DD-RSH-CAM run on rutile TiO2 (space group P42/mnm), Pd on Ti's site (remark: further charges may be stable) finished: emission FWHM at 300 K for electron capture in charge state 0 = 0.73 eV
r2SCAN with HSE06 band edges run on CdMg2S3 (space group #43), native S interstitial (S_i) finished: emission FWHM at 300 K for electron capture in charge state +1 = 0.40 eV